Simulation summary

formula, space group, method, remark, E_f [eV/atom]
RuAgCo, No. 156, TM, doubtful: it includes the strain energy of another functional's geometry, 0.32
Rb₂Sb₂TeSe₃, No. 1, PET-OMat-S+D3(BJ) (machine-learned potential), -, -0.62